Task: estimate the r2SCAN result for Li2CrVO4 (P4122, #91).
Answer: crystallographic density D_x 4.33 g/cm^3, energy relative to the most stable decomposition products 21 meV atom⁻¹ and E_coh 5.32 eV atom⁻¹

Task: estimate the r²SCAN+U result for Tl7Ni2F11 (Cmmm, #65).
Answer: crystallographic density D_x 7.91 g/cm^3 and energy relative to the most stable decomposition products 61 meV atom⁻¹

Q: What does r2SCAN give for LaIrTe (Pnma, #62) (non-spin-polarized)?
A: The crystallographic density D_x is 10.23 g/cm^3, the E_coh is 5.51 eV atom⁻¹ and the DOS at the Fermi level is 0.183 per eV per atom.

As measured, LiAlO2 (γ, P41212) has a density of 2.55 g/cm³.
Task: estimate the r2SCAN result for LiAlO2 (Pmmn, #59).
Answer: crystallographic density D_x 3.42 g/cm^3, energy relative to the most stable decomposition products 29 meV atom⁻¹ and E_coh 5.65 eV atom⁻¹